Computed values

Compound; Symmetry; System; Theory; Remark; log₁₀(N_vac/N_host) for a trapped Cl fraction of 0.5 at T = 100 °C; log₁₀(N_vac/N_host) for a trapped Cl fraction of 0.5 at T = 400 °C; log₁₀(N_vac/N_host) for a trapped Cl fraction of 0.5 at T = 800 °C
rhodium aluminide; Pm-3m; bound Cl–vacancy pair, with the vacancy on the Rh site,; PBEsol on rescaled r2SCAN geometries; "not checked against measurements; the small cell strains the interstitial, raising its energy"; -60.2; -33.9; -21.7
AlSc; Pm-3m; bound Cl–vacancy pair, with the vacancy on the Al site,; RPBE on rescaled r2SCAN geometries; not checked against measurements; -28.0; -15.9; -10.3